DFT results

Calculations on Nd3S4 in I-43d, no. 220 with r2SCAN+rVV10 yield a formation energy per atom of -2.38 eV per atom. Experiment gives it a formation enthalpy of -388 kcal/mol (298 K).
With r2SCAN+U, we obtain for Na14Cu7Ti5Sn2O28 in P-1, no. 2 a formation energy per atom of -2.03 eV per atom.
Calculations on CuPd3O4 in Pnnm, no. 58 with r2SCAN+U yield a formation energy per atom of -0.71 eV per atom.
With r2SCAN, we obtain for Mg2RhSb in F-43m a formation energy per atom of -0.28 eV per atom.
With r2SCAN, we obtain for PdTe2 in Pa-3 a formation energy per atom of -0.29 eV per atom. In the lab, PdTe2 (P-3m1) shows a formation enthalpy of -75.75 kJ/mol (298.15 K, solution calorimetry).
Calculations on Ba5Co2N4 in P4/ncc, no. 130 with r2SCAN yield a formation energy per atom of -0.58 eV per atom.
With r2SCAN+U, we obtain for TlCu3O2 in P-3m1, no. 164 a formation energy per atom of -0.55 eV per atom.
Calculations on MnTi2O5 in C2/c, no. 15 with r2SCAN yield a formation energy per atom of -3.00 eV per atom.
With LAK, we obtain for KP3 in P1, no. 1 a formation energy per atom of -0.43 eV per atom.
With r2SCAN, we obtain for GaN in P63cm a formation energy per atom of -0.37 eV per atom. In experiments on GaN (P63mc), the formation enthalpy is -160 kJ/mol.
Calculations on LiSr2Al(CN2)4 in I-42m, no. 121 with r2SCANh yield a formation energy per atom of -0.79 eV per atom.
With r2SCAN, we obtain for lanthanum scandium oxide in Imma, no. 74 a formation energy per atom of -3.82 eV per atom.
With HSE06+D3, we obtain for Ga5AsTe4 in R3m a formation energy per atom of -0.39 eV per atom.
With r2SCAN, we obtain for Lu2CrTh3O12 in P-42m, no. 111 a formation energy per atom of -3.58 eV per atom.
Calculations on Fe8OsAl6Si9 in P-1, no. 2 with r2SCAN yield a formation energy per atom of -0.26 eV per atom.
With r2SCAN+U, we obtain for Cu3Ti3O8 in C2/m, no. 12 a formation energy per atom of -2.29 eV per atom.